Simulation summary

crystal, symmetry, theory, shear modulus [GPa], Young's modulus [GPa]
tetragonal Ir5Mg2SiB2, P4/mbm, r2SCAN, 127, 328